DFT results

- orthorhombic CaF2, Ce_Ca, 1 in 8: PBEsol+U+SOC (remark: doubtful) net magnetic moment of the simulation cell (spin only) 1.893 μ_B, maximum atom-resolved spin moment 1.450 μ_B, largest single-atom μ_orb (magnitude) 0.627 μ_B
- Ga2BN3 in Imm2, orthorhombic: HSE06 hybrid DFT calculated min. direct gap 4.099 eV
- TlLi (1 1 0) in Pm-3m, cubic, 21.7 Å film: HISS work function Φ 3.61 eV
- Cd2AlIr21 in Immm, orthorhombic: r2SCAN meta-GGA D_calc 20.49 g/cc, mean NN distance 2.690 Å, a-axis lattice constant 5.478 Å, lattice constant b 7.725 Å, unit-cell parameter c 16.42 Å, mean nearest-neighbour (NN) distance of cadmium for a coordination number of 12 2.763 Å
- VMo2Se6 in Cm, monoclinic: PBEsol+DMFT calculated energy band gap 0.00 eV
- MnSr3N3 in Cmcm, orthorhombic, Cd_Mn, 1 in 4: r2SCAN meta-GGA (remark: doubtful) net magnetic moment of the simulation cell (spin only) 3 μ_B
- ordered Mg0.5Cd0.5S0.5Se0.5 in Cm, monoclinic, Be_Mg (next to 1 S and 3 Se), 1 in 8: r2SCAN meta-GGA calculated maximum gap around the Fermi energy 2.189 eV, calculated HOMO-LUMO gap 2.189 eV
- AlCo2Si2 in P-3m1, trigonal: HSEsol average DOS within approximately ±0.4 eV of the Fermi level 0.234 states/eV per atom